First-principles data

When Li4MoO5 (Cc) is calculated with r²SCAN+U, the shear modulus is 63 GPa and the Young's modulus is 148 GPa. We ran HSE06 hybrid DFT on Na3NbO4 (I-43m) and found that its computed band gap is 5.75 eV. We ran r²SCAN+U on AsCrHfO6 (P-31c) and found that its shear modulus is 131 GPa and its Young's modulus is 331 GPa. When VAsO5 (P4/n) (temperature: 300) is calculated with Boltzmann equation in PET-MAD, on a structure that the potential relaxed and DFT didn't, the share of the lattice thermal conductivity that is tunnelling between modes at 300 K by the Boltzmann equation in a learned potential is 3.54 %, the share of the heat-carrying phonons' scattering that is by four-phonon collisions at 300 K by the Boltzmann equation in a learned potential is 7.6 %, the free path beyond which half of the heat is carried at 300 K by the Boltzmann equation in a learned potential is 39.5 nm, the lattice thermal conductivity along a at 300 K by the Boltzmann equation in a learned potential is 10.98 W/(m K), the lattice thermal conductivity along b at 300 K by the Boltzmann equation in a learned potential is 10.98 W/(m K) and the lattice thermal conductivity along c at 300 K by the Boltzmann equation in a learned potential is 2.96 W/(m K).